Within PBEsol on r2SCAN geometries, vacancy-mediated migration of sodium in iridium oxide (IrO$_{2}$) (space group P4$_{2}$/mnm) (at an Ir lattice site with a paired Ir vacancy, rich limits bounded by the pure elements or by spontaneously forming vacancies, no competing compounds included) (remark: the same calculation in r2SCAN missed its lab check; a structure wasn't relaxed in its final electronic state; a saddle isn't fully relaxed; diffusion in real samples may be far faster) is found to have an activation energy of diffusion with equilibrium vacancies, Ir-rich of 6.89 eV and an activation energy of diffusion with equilibrium vacancies, O-rich of 4.24 eV. Within RPBE on r2SCAN geometries, vacancy-mediated migration of iridium in tantalum carbide (TaC) (space group Fm$\bar{3}$m) (at a Ta lattice site with a paired Ta vacancy, rich limits bounded by the pure elements or by spontaneously forming vacancies, no competing compounds included) (remark: the same calculation in r2SCAN missed its lab check; diffusion in real samples may be far faster) is found to have an activation energy of diffusion with equilibrium vacancies, Ta-rich of 6.55 eV and an activation energy of diffusion with equilibrium vacancies, C-rich of 6.14 eV. Within r²SCAN, Al migration by the vacancy mechanism in HfC (space group Fm-3m) (on Hf's site, paired with a vacancy of Hf, rich limits set by the pure elements or spontaneous vacancies, ignoring other compounds) (remark: this method missed its lab check; a lower path may be missing; diffusion in real samples may be far faster) is found to have an activation energy of diffusion with equilibrium vacancies, Hf-rich of 12.02 eV and an activation energy of diffusion with equilibrium vacancies, C-rich of 10.58 eV. Vacancy-mediated migration of zirconium in tungsten disilicide (WSi$_{2}$) (space group I4/mmm) (at a W lattice site with a paired W vacancy, rich limits bounded by the pure elements or by spontaneously forming vacancies, no competing compounds included) was studied in RPBE on r2SCAN geometries (remark: the same calculation in r2SCAN missed its lab check; may not be converged with the cell's size; an upper bound; diffusion in real samples may be far faster), where its activation energy of diffusion with equilibrium vacancies, W-rich equals 9.21 eV and its activation energy of diffusion with equilibrium vacancies, Si-rich equals 8.30 eV. Vacancy-mediated migration of iridium in intermetallic RuTi (space group Pm$\bar{3}$m) (at a Ru lattice site with a paired Ru vacancy, rich limits bounded by the pure elements or by spontaneously forming vacancies, no competing compounds included) was studied in RPBE on r2SCAN geometries (remark: the same calculation in r2SCAN missed its lab check; an upper bound; diffusion in real samples may be far faster), where its activation energy of diffusion with equilibrium vacancies, Ru-rich equals 6.72 eV and its activation energy of diffusion with equilibrium vacancies, Ti-rich equals 5.24 eV. Vacancy-mediated migration of germanium in zirconium nitride (ZrN) (space group Fm$\bar{3}$m) (at a N lattice site with a paired N vacancy, rich limits bounded by the pure elements or by spontaneously forming vacancies, no competing compounds included) was studied in RPBE on r2SCAN geometries (remark: the same calculation in r2SCAN missed its lab check; diffusion in real samples may be far faster), where its activation energy of diffusion with equilibrium vacancies, Zr-rich equals 3.06 eV and its activation energy of diffusion with equilibrium vacancies, N-rich equals 5.03 eV. Within optB86b-vdW on r2SCAN geometries, vacancy-mediated migration of sodium in zirconium carbide (ZrC) (space group Fm$\bar{3}$m) (at a Zr lattice site with a paired Zr vacancy, rich limits bounded by the pure elements or by spontaneously forming vacancies, no competing compounds included) (remark: the same calculation in r2SCAN missed its lab check; diffusion in real samples may be far faster) is found to have an activation energy of diffusion with equilibrium vacancies, Zr-rich of 10.28 eV and an activation energy of diffusion with equilibrium vacancies, C-rich of 9.09 eV. Within RPBE on r2SCAN geometries, vacancy-mediated migration of tungsten in titanium trialuminide (TiAl$_{3}$) (space group I4/mmm) (solute W substituted for Al plus an Al vacancy as the starting pair, whose minimum-energy configuration has W on the Ti site, rich conditions bounded by the pure elements or by vacancies forming spontaneously, ignoring competing phases) (remark: the same calculation in r2SCAN missed its lab check; a lower, disordered structure isn't counted; an upper bound; diffusion in real samples may be far faster) is found to have an activation energy of diffusion with equilibrium vacancies, Ti-rich of 2.59 eV and an activation energy of diffusion with equilibrium vacancies, Al-rich of 3.11 eV. Within optB86b-vdW on r2SCAN geometries, Ni migration by the vacancy mechanism in IrSi (space group Pnma) (on Si's site, paired with a vacancy of Si, axes b < a < c, rich limits set by the pure elements or spontaneous vacancies, ignoring other compounds) (remark: the same calculation in r2SCAN missed its lab check; an upper bound; diffusion in real samples may be far faster) is found to have an activation energy of diffusion with equilibrium vacancies, Ir-rich of 2.46 eV and an activation energy of diffusion with equilibrium vacancies, Si-rich of 3.76 eV. Within r²SCAN, vacancy-mediated migration of niobium in ruthenium monosilicide (RuSi) (space group Pm$\bar{3}$m) (at a Ru lattice site with a paired Ru vacancy, rich limits bounded by the pure elements or by spontaneously forming vacancies, no competing compounds included) (remark: this method missed its lab check; may not be converged with the cell's size; an upper bound; diffusion in real samples may be far faster) is found to have an activation energy of diffusion with equilibrium vacancies, Ru-rich of 4.38 eV and an activation energy of diffusion with equilibrium vacancies, Si-rich of 4.11 eV. Within RPBE on r2SCAN geometries, vacancy-mediated migration of magnesium in trinickel silicide (Ni$_{3}$Si) (space group Pm$\bar{3}$m) (at a Ni lattice site with a paired Ni vacancy, rich limits bounded by the pure elements or by spontaneously forming vacancies, no competing compounds included) (remark: the same calculation in r2SCAN missed its lab check; an upper bound; diffusion in real samples may be far faster) is found to have an activation energy of diffusion with equilibrium vacancies, Ni-rich of 2.21 eV and an activation energy of diffusion with equilibrium vacancies, Si-rich of 1.64 eV. Within r²SCAN, vacancy-mediated migration of indium in vanadium nitride (VN) (space group P$\bar{6}$m2) (solute In substituted for N plus an N vacancy as the starting pair, whose minimum-energy configuration has In on the V site, rich conditions bounded by the pure elements or by vacancies forming spontaneously, ignoring competing phases) (remark: this method missed its lab check; a structure wasn't relaxed in its final electronic state; an upper bound; diffusion in real samples may be far faster) is found to have an activation energy of diffusion with equilibrium vacancies, V-rich of 3.83 eV and an activation energy of diffusion with equilibrium vacancies, N-rich of 6.54 eV. Within PBEsol on r2SCAN geometries, vacancy-mediated migration of aluminum in gold (Au) (space group Fm$\bar{3}$m) (replacing gold, with a gold-site vacancy as its partner) (remark: the same calculation in r2SCAN missed its lab check on differences between solutes) is found to have an intrinsic diffusion activation energy (equilibrium vacancies) of 1.10 eV and an E$_{a}$ for diffusion at constant c$_{v}$ of 0.45 eV. Mg migration by the vacancy mechanism in Ru2Al3 (space group I4/mmm) (on Al's site, paired with a vacancy of Al, rich limits set by the pure elements or spontaneous vacancies, ignoring other compounds) was studied in optB86b-vdW on r2SCAN geometries (remark: the same calculation in r2SCAN missed its lab check; an upper bound; diffusion in real samples may be far faster), where its activation energy of diffusion with equilibrium vacancies, Ru-rich equals 2.73 eV and its activation energy of diffusion with equilibrium vacancies, Al-rich equals 3.85 eV. Within PBEsol on r2SCAN geometries, vacancy-mediated migration of vanadium in ditantalum nitride (Ta$_{2}$N) (space group P$\bar{3}$1m) (at a Ta lattice site with a paired Ta vacancy, rich limits bounded by the pure elements or by spontaneously forming vacancies, no competing compounds included) (remark: the same calculation in r2SCAN missed its lab check; diffusion in real samples may be far faster) is found to have an activation energy of diffusion with equilibrium vacancies, Ta-rich of 6.16 eV and an activation energy of diffusion with equilibrium vacancies, N-rich of 4.57 eV. Vacancy-mediated migration of silver in intermetallic OsAl (space group Pm$\bar{3}$m) (at an Al lattice site with a paired Al vacancy, rich limits bounded by the pure elements or by spontaneously forming vacancies, no competing compounds included) was studied in optB86b-vdW on r2SCAN geometries (remark: the same calculation in r2SCAN missed its lab check; an upper bound; diffusion in real samples may be far faster), where its activation energy of diffusion with equilibrium vacancies, Os-rich equals 4.66 eV and its activation energy of diffusion with equilibrium vacancies, Al-rich equals 5.40 eV.